{"formula": "Y6Rh5Pd", "sg": "Cmmm", "case": "(010) surface, 7.2 Å film", "xc": "r2SCAN", "remark": "doubtful", "electronic density of states near the Fermi level (within about 0.2 eV) [states/eV per atom]": 0.515}
{"formula": "In2 Nb5", "sg": "C2/m, #12", "case": "(100) facet, 14.9 Å film", "xc": "GAM", "electronic density of states near the Fermi level (within about 0.2 eV) [states/eV per atom]": 0.849}
{"formula": "Mg1 Pd8", "sg": "I4/mmm, #139", "case": "(100) facet, 8.3 Å film", "xc": "HSE06", "electronic density of states near the Fermi level (within about 0.2 eV) [states/eV per atom]": 0.772}
{"formula": "Al1 C2 Hf4 Se1", "sg": "P-6m2, #187", "xc": "r2SCAN+SOC", "electronic density of states near the Fermi level (within about 0.2 eV) [states/eV per atom]": 0.185}